Simulation summary

crystal	space group	theory	result
CuZr8	I4/mmm	DFT-r2SCAN	unscreened intraband plasma energy 2.95 eV; minimum unscreened ħω_p over polarizations 2.87 eV; position of the lowest plasmon resonance 16.32 eV; LSPR quality factor −ε′/ε″ (λ = 633 nm) 0.42; solar-weighted absorptance of an optically thick sample 34 %; luminous transmittance of a 10 nm thick film 25 %
Zn3Ni2Ca2	C2/m	DFT-r2SCAN	unscreened intraband plasma energy 4.55 eV; minimum unscreened ħω_p over polarizations 3.26 eV; position of the lowest plasmon resonance 11.37 eV; LSPR quality factor −ε′/ε″ (λ = 633 nm) 0.55; solar-weighted absorptance of an optically thick sample 36 %; luminous transmittance of a 10 nm thick film 38 %
AuPt5Ca6	Immm	DFT-r2SCAN	unscreened intraband plasma energy 4.41 eV; minimum unscreened ħω_p over polarizations 4.34 eV; position of the lowest plasmon resonance 10.42 eV; LSPR quality factor −ε′/ε″ (λ = 633 nm) 1.1; solar-weighted absorptance of an optically thick sample 34 %; luminous transmittance of a 10 nm thick film 33 %
ordered Hf0.25Zr0.75Rh	P4/mmm	DFT-r2SCAN	unscreened intraband plasma energy 6.33 eV; minimum unscreened ħω_p over polarizations 5.99 eV; position of the lowest plasmon resonance 11.61 eV; LSPR quality factor −ε′/ε″ (λ = 633 nm) 0.31; solar-weighted absorptance of an optically thick sample 39 %; luminous transmittance of a 10 nm thick film 45 %
Ti4Sn2CO	P-3m1	DFT-r2SCAN	unscreened intraband plasma energy 4.63 eV; minimum unscreened ħω_p over polarizations 3.02 eV; position of the lowest plasmon resonance 15.71 eV; LSPR quality factor −ε′/ε″ (λ = 633 nm) 0.03; solar-weighted absorptance of an optically thick sample 42 %; luminous transmittance of a 10 nm thick film 26 %
Au3Ca2Si	Pmm2	DFT-r2SCAN	unscreened intraband plasma energy 5.06 eV; minimum unscreened ħω_p over polarizations 4.76 eV; position of the lowest plasmon resonance 11.01 eV; LSPR quality factor −ε′/ε″ (λ = 633 nm) 0.28; solar-weighted absorptance of an optically thick sample 38 %; luminous transmittance of a 10 nm thick film 35 %
ScAsTe	P4/nmm	DFT-r2SCAN	unscreened intraband plasma energy 5.14 eV; minimum unscreened ħω_p over polarizations 2.41 eV; position of the lowest plasmon resonance 17.78 eV; solar-weighted absorptance of an optically thick sample 45 %; luminous transmittance of a 10 nm thick film 28 %; hyperbolic bandwidth 0.11 eV
Mg2Zn3Ge	R-3m	DFT-r2SCAN	unscreened intraband plasma energy 7.36 eV; minimum unscreened ħω_p over polarizations 6.53 eV; position of the lowest plasmon resonance 13.09 eV; LSPR quality factor −ε′/ε″ (λ = 633 nm) 0.87; solar-weighted absorptance of an optically thick sample 23 %; luminous transmittance of a 10 nm thick film 15 %
IrCo	P-6m2	DFT-r2SCAN	unscreened intraband plasma energy 6.29 eV; minimum unscreened ħω_p over polarizations 5.21 eV; position of the lowest plasmon resonance 14.15 eV; LSPR quality factor −ε′/ε″ (λ = 633 nm) 0.22; solar-weighted absorptance of an optically thick sample 32 %; luminous transmittance of a 10 nm thick film 9 %
ZnPdIrZr	I-4m2	DFT-r2SCAN	unscreened intraband plasma energy 4.82 eV; minimum unscreened ħω_p over polarizations 2.57 eV; position of the lowest plasmon resonance 14.32 eV; solar-weighted absorptance of an optically thick sample 42 %; luminous transmittance of a 10 nm thick film 21 %; hyperbolic bandwidth 0.10 eV
CuRhSc2	Pmma	DFT-r2SCAN	unscreened intraband plasma energy 4.65 eV; minimum unscreened ħω_p over polarizations 3.75 eV; position of the lowest plasmon resonance 12.52 eV; LSPR quality factor −ε′/ε″ (λ = 633 nm) 0.63; solar-weighted absorptance of an optically thick sample 40 %; luminous transmittance of a 10 nm thick film 47 %
AlLa5Te4	I4/m	r2SCAN+rVV10	unscreened intraband plasma energy 2.89 eV; minimum unscreened ħω_p over polarizations 2.72 eV; position of the lowest plasmon resonance 10.58 eV; solar-weighted absorptance of an optically thick sample 61 %; luminous transmittance of a 10 nm thick film 55 %; hyperbolic bandwidth 0.00 eV
Zn5Mg7La	Imm2	DFT-r2SCAN	unscreened intraband plasma energy 4.49 eV; minimum unscreened ħω_p over polarizations 3.67 eV; position of the lowest plasmon resonance 11.58 eV; LSPR quality factor −ε′/ε″ (λ = 633 nm) 0.91; solar-weighted absorptance of an optically thick sample 26 %; luminous transmittance of a 10 nm thick film 16 %
Ta4Ir5	I4/mmm	DFT-r2SCAN	unscreened intraband plasma energy 3.35 eV; minimum unscreened ħω_p over polarizations 2.80 eV; position of the lowest plasmon resonance 9.90 eV; solar-weighted absorptance of an optically thick sample 45 %; luminous transmittance of a 10 nm thick film 14 %; hyperbolic bandwidth 0.00 eV
SnCuPtPd	F-43m	DFT-r2SCAN	unscreened intraband plasma energy 7.62 eV; position of the lowest plasmon resonance 13.10 eV; LSPR quality factor −ε′/ε″ (λ = 633 nm) 0.77; solar-weighted absorptance of an optically thick sample 30 %; luminous transmittance of a 10 nm thick film 48 %; mean imaginary dielectric constant ε₂ due to interband transitions at wavelengths of 800 to 2500 nm 8.9
Pt2Ni5Fe	I4/mmm	DFT-r2SCAN	unscreened intraband plasma energy 5.81 eV; minimum unscreened ħω_p over polarizations 5.06 eV; LSPR quality factor −ε′/ε″ (λ = 633 nm) 0.60; solar-weighted absorptance of an optically thick sample 28 %; luminous transmittance of a 10 nm thick film 17 %; hyperbolic bandwidth 0.00 eV
Ir3RhV2	Cmmm	DFT-r2SCAN	unscreened intraband plasma energy 4.54 eV; minimum unscreened ħω_p over polarizations 3.93 eV; position of the lowest plasmon resonance 12.47 eV; solar-weighted absorptance of an optically thick sample 32 %; luminous transmittance of a 10 nm thick film 8 %; hyperbolic bandwidth 0.00 eV
FeW2	I4/mcm	DFT-r2SCAN	unscreened intraband plasma energy 3.01 eV; solar-weighted absorptance of an optically thick sample 40 %; luminous transmittance of a 10 nm thick film 14 %; hyperbolic bandwidth 0.00 eV; mean imaginary dielectric constant ε₂ due to interband transitions at wavelengths of 800 to 2500 nm 50
CrB-type CaSi	-	DFT-r2SCAN	unscreened intraband plasma energy 2.70 eV; minimum unscreened ħω_p over polarizations 1.91 eV; position of the lowest plasmon resonance 13.04 eV; solar-weighted absorptance of an optically thick sample 63 %; luminous transmittance of a 10 nm thick film 33 %; hyperbolic bandwidth 0.00 eV
Pd7P3	R-3	DFT-r2SCAN	unscreened intraband plasma energy 2.94 eV; minimum unscreened ħω_p over polarizations 2.88 eV; position of the lowest plasmon resonance 18.44 eV; LSPR quality factor −ε′/ε″ (λ = 633 nm) 0.20; solar-weighted absorptance of an optically thick sample 43 %; luminous transmittance of a 10 nm thick film 32 %
Ir4Sr3Ge4	I-43m	DFT-r2SCAN	unscreened intraband plasma energy 2.17 eV; position of the lowest plasmon resonance 13.73 eV; solar-weighted absorptance of an optically thick sample 53 %; luminous transmittance of a 10 nm thick film 36 %; mean imaginary dielectric constant ε₂ due to interband transitions at wavelengths of 800 to 2500 nm 25
GaRuNiTi	F-43m	DFT-r2SCAN	unscreened intraband plasma energy 3.58 eV; position of the lowest plasmon resonance 16.07 eV; solar-weighted absorptance of an optically thick sample 48 %; luminous transmittance of a 10 nm thick film 20 %; mean imaginary dielectric constant ε₂ due to interband transitions at wavelengths of 800 to 2500 nm 21
IrRh2Ti3	P4/mmm	DFT-r2SCAN	unscreened intraband plasma energy 4.06 eV; minimum unscreened ħω_p over polarizations 3.33 eV; position of the lowest plasmon resonance 11.46 eV; solar-weighted absorptance of an optically thick sample 42 %; luminous transmittance of a 10 nm thick film 20 %; hyperbolic bandwidth 0.00 eV
CrTe2	Cmce	r2SCAN+rVV10	unscreened intraband plasma energy 3.86 eV; minimum unscreened ħω_p over polarizations 2.92 eV; position of the lowest plasmon resonance 17.70 eV; solar-weighted absorptance of an optically thick sample 56 %; luminous transmittance of a 10 nm thick film 40 %; hyperbolic bandwidth 0.00 eV